formula; space group; functional; result
Rb2U3ZrO12; No. 166; r2SCAN meta-GGA; "field gradient Vzz (Zr) 1.53 ×10²¹ V/m²; field gradient's asymmetry (Zr) 0.00; quadrupole coupling size (Zr) 6.49 MHz; highest NQR line (Zr) 1.95 MHz"
C12H16N2O12; No. 2; r2SCAN+rVV10; "field gradient Vzz (N) -8.59 ×10²¹ V/m²; field gradient's asymmetry (N) 0.46; quadrupole coupling size (N) 4.24 MHz; highest NQR line (N) 3.67 MHz"